Co4SbAs3S4 in P1 by PET-OMat-S+D3(BJ) (machine-learned potential) → transverse speed of sound in a polycrystal 3.826 km/s, elastic Debye temperature 516.4 K